DFT results

According to DFT-r2SCAN, RbAgPbF6 in P312 has a density of 4.627 g/cm³, a mean distance to the nearest neighbour of 2.206 Å, a lattice constant a of 6.123 Å, a lattice constant c of 5.687 Å and a mean distance from the Rb site to its 6 nearest neighbours of 2.824 Å.

According to DFT-r2SCAN, Ca4Ag in I4/m has a density of 2.497 g/cm³, a mean distance to the nearest neighbour of 3.208 Å, a lattice constant a of 9.700 Å, a lattice constant c of 3.791 Å and a mean distance from the Ag site to its 8 nearest neighbours of 3.208 Å.

At the DFT-r2SCAN level, TiZn₂Al in P4/mmm shows a density of 5.787 g/cm³, a mean distance to the nearest neighbour of 2.737 Å, a lattice constant a of 3.871 Å, a lattice constant c of 3.937 Å and a mean distance from the Ti site to its 12 nearest neighbours of 2.753 Å.

At the DFT-r2SCAN level, ScIr₂CuB₂ in Cmmm shows a density of 11.52 g/cm³, a mean distance to the nearest neighbour of 2.293 Å, a lattice constant a of 5.384 Å, a lattice constant b of 8.604 Å, a lattice constant c of 3.202 Å and a mean distance from the Cu site to its 4 nearest neighbours of 2.180 Å.

At the DFT-PBEsol level, Cs₂PbZn₂Se₄ in C2/m shows a density of 5.713 g/cm³, a mean distance to the nearest neighbour of 2.755 Å, a lattice constant a of 16.22 Å, a lattice constant b of 4.209 Å, a lattice constant c of 8.322 Å and a β of the conventional cell of 109.8 °.

At the DFT-r2SCAN level, Zr₂SiGeTeSe in Pmm2 shows a density of 6.377 g/cm³, a mean distance to the nearest neighbour of 2.755 Å, a mean distance from Si to its 8 nearest neighbours of 2.715 Å and a mean distance from Ge to its 8 nearest neighbours of 2.715 Å.

According to rVV10, PtBr3I in C2/m has a density of 6.495 g/cm³, a mean distance to the nearest neighbour of 2.588 Å, a lattice constant a of 11.44 Å, a lattice constant b of 7.886 Å, a lattice constant c of 8.451 Å and a β of the conventional cell of 131.1 °.

At the r2SCAN+rVV10 level, Sn₂GeSiO₆ in R3 shows a density of 5.169 g/cm³, a mean distance to the nearest neighbour of 1.863 Å, a lattice constant a of 4.812 Å, a lattice constant c of 20.86 Å and a mean distance from the Ge site to its 6 nearest neighbours of 1.875 Å.

According to DFT-PBEsol, Mg₄Ag₅PdSn₂ in Cm has a density of 7.526 g/cm³, a mean distance to the nearest neighbour of 2.808 Å, a lattice constant a of 14.06 Å, a lattice constant b of 4.650 Å, a lattice constant c of 8.067 Å and a β of the conventional cell of 124.9 °.

According to DFT-r2SCAN, TiGa in Pnma has a density of 6.235 g/cm³, a mean distance to the nearest neighbour of 2.645 Å, a lattice constant a of 5.241 Å, a lattice constant b of 4.476 Å, a lattice constant c of 5.340 Å and a shortest distance from Ga to another atom of 2.645 Å.

At the DFT-HSE06 level, Cd₂HgZnSe₃S in Pmm2 shows a density of 5.933 g/cm³, a mean distance to the nearest neighbour of 2.529 Å, a lattice constant a of 4.194 Å, a lattice constant b of 8.483 Å, a lattice constant c of 5.977 Å and a mean distance from Se to its 4 nearest neighbours of 2.621 Å.

At the DFT-r2SCAN level, Y₂Au₂Ga in Cmmm shows a density of 9.597 g/cm³, a mean distance to the nearest neighbour of 2.810 Å, a lattice constant a of 4.460 Å, a lattice constant b of 14.08 Å, a lattice constant c of 3.535 Å and a mean distance from the Au site to its 9 nearest neighbours of 2.955 Å.

According to DFT-r2SCAN, Pt₂AgZn in Pmm2 has a density of 15.27 g/cm³, a mean distance to the nearest neighbour of 2.706 Å, a lattice constant a of 2.781 Å, a lattice constant b of 3.886 Å, a lattice constant c of 5.672 Å and a mean distance from the Ag site to its 12 nearest neighbours of 2.810 Å.

According to DFT-r2SCAN, TiNb₅W₂Al₄ in I4mm has a density of 8.219 g/cm³, a mean distance to the nearest neighbour of 2.788 Å, a lattice constant a of 4.743 Å, a lattice constant c of 17.75 Å, a mean distance from Ti to its 8 nearest neighbours of 2.794 Å and a mean distance from Nb to its 8 nearest neighbours of 2.795 Å.

At the DFT-r2SCAN level, Ag₄Ta₂AsPO₁₂ in P1 shows a density of 6.459 g/cm³, a mean distance to the nearest neighbour of 1.806 Å, a lattice constant a of 6.448 Å, a lattice constant b of 6.580 Å, a lattice constant c of 7.313 Å and a mean distance from P to its 4 nearest neighbours of 1.542 Å.

According to DFT-PBEsol, Au₃Pd₂In in P6̄m2 has a density of 15.17 g/cm³, a mean distance to the nearest neighbour of 2.784 Å, a lattice constant a of 2.940 Å, a lattice constant c of 13.43 Å and a mean distance from the Pd site to its 12 nearest neighbours of 2.857 Å.

According to DFT-r2SCAN, Sc6RhP2 in P-62m has a density of 4.166 g/cm³, a mean distance to the nearest neighbour of 2.763 Å, a lattice constant a of 7.236 Å, a lattice constant c of 3.820 Å and a mean distance from the Rh site to its 9 nearest neighbours of 2.755 Å.

At the DFT-PBEsol level, Nb₃CrRu₄ in Im3̄m shows a density of 10.22 g/cm³, a mean distance to the nearest neighbour of 2.686 Å, a lattice constant a of 6.204 Å and a mean distance from the Nb site to its 8 nearest neighbours of 2.686 Å.

At the r2SCAN+rVV10 level, NiS in R3̄m shows a density of 4.803 g/cm³, a mean distance to the nearest neighbour of 2.177 Å, a lattice constant a of 3.551 Å, a lattice constant c of 17.24 Å and a mean distance from the S site to its 4 nearest neighbours of 2.188 Å. In experiments on NiS (phase not stated), the density is 5.5 g/cm³ (298 K, hexagonal).

According to DFT-r2SCAN, ZrHf₂Ru₃ in P4/mmm has a density of 12.23 g/cm³, a mean distance to the nearest neighbour of 2.802 Å, a lattice constant a of 3.240 Å, a lattice constant c of 9.719 Å and a mean distance from the Hf site to its 8 nearest neighbours of 2.800 Å.

At the DFT-r2SCAN level, Sn₂Pb₄SiO₈ in I4̄m2 shows a density of 6.944 g/cm³, a mean distance to the nearest neighbour of 1.953 Å, a lattice constant a of 7.401 Å, a lattice constant c of 10.67 Å, a mean distance from Sn to its 2 nearest neighbours of 2.044 Å and a mean distance from Pb to its 2 nearest neighbours of 2.193 Å.

According to DFT-HSE06, KCdF₂Br in P4/mmm has a density of 4.028 g/cm³, a mean distance to the nearest neighbour of 2.531 Å, a lattice constant a of 4.478 Å, a lattice constant c of 5.538 Å and a mean distance from the F site to its 2 nearest neighbours of 2.239 Å.

At the DFT-PBEsol level, Mn2FeSn in P4/mmm shows a density of 8.914 g/cm³, a mean distance to the nearest neighbour of 2.651 Å, a lattice constant a of 3.771 Å, a lattice constant c of 3.726 Å and a mean distance from the Sn site to its 14 nearest neighbours of 2.809 Å.

At the DFT-r2SCAN level, Ir₂PdSi₂ in P4/mbm shows a density of 13.29 g/cm³, a mean distance to the nearest neighbour of 2.496 Å, a lattice constant a of 7.019 Å, a lattice constant c of 2.776 Å and a mean distance from the Ir site to its 13 nearest neighbours of 2.726 Å.

At the DFT-r2SCAN level, NaCl2 in I4/mmm shows a density of 1.906 g/cm³, a mean distance to the nearest neighbour of 2.523 Å, a lattice constant a of 3.909 Å, a lattice constant c of 21.41 Å and a mean distance from the Na site to its 9 nearest neighbours of 3.281 Å.

According to DFT-r2SCAN, MgZnSi in F-43m has a density of 3.701 g/cm³, a mean distance to the nearest neighbour of 2.579 Å, a lattice constant a of 5.957 Å and a mean distance from the Si site to its 4 nearest neighbours of 2.579 Å.

At the DFT-HSE06 level, RaAuSF in P4/nmm shows a density of 8.863 g/cm³, a mean distance to the nearest neighbour of 2.700 Å, a lattice constant a of 4.348 Å, a lattice constant c of 9.394 Å and a mean distance from the Au site to its 4 nearest neighbours of 2.686 Å.

According to DFT-r2SCAN, BaTaBiO₆ in P312 has a density of 6.915 g/cm³, a mean distance to the nearest neighbour of 2.093 Å, a lattice constant a of 5.515 Å, a lattice constant c of 5.681 Å and a mean distance from the Ta site to its 6 nearest neighbours of 1.999 Å.

According to DFT-PBEsol, NdIrSi₃ in I4mm has a density of 8.141 g/cm³, a mean distance to the nearest neighbour of 2.494 Å, a lattice constant a of 4.184 Å, a lattice constant c of 9.805 Å and a mean distance from the Ir site to its 5 nearest neighbours of 2.355 Å.

According to DFT-r2SCAN, LaCu₂Si in R3̄m has a density of 6.590 g/cm³, a mean distance to the nearest neighbour of 2.570 Å, a lattice constant a of 4.091 Å, a lattice constant c of 15.34 Å and a mean distance from the Cu site to its 6 nearest neighbours of 2.483 Å.

According to DFT-r2SCAN, LiNbSO₆ in R3 has a density of 4.427 g/cm³, a mean distance to the nearest neighbour of 1.718 Å, a lattice constant a of 4.891 Å, a lattice constant c of 12.38 Å and a mean distance from the S site to its 6 nearest neighbours of 1.653 Å.

According to DFT-r2SCAN, Sc2Ti3Ir in R-3m has a density of 6.276 g/cm³, a mean distance to the nearest neighbour of 2.798 Å, a lattice constant a of 5.550 Å, a lattice constant c of 12.67 Å and a mean distance from the Sc site to its 16 nearest neighbours of 3.216 Å.